DFT results

bare α-quartz SiO2(0001) with a siloxane-bridged termination, band of the symmetric C-H stretch of CH3 bonded to Si (3 modes per cell) at the reacting site after the step SiMe3(NMe2) → SiMe3* + NMe2*, computational cell 1.4 nm² in area | r²SCAN+rVV10 (remark: the product may have lower forms) | mean bond distance of the stretching bonds: 1.094 angstrom | bond-projected interatomic force constant in Cartesian coordinates: 30.2 eV/Å²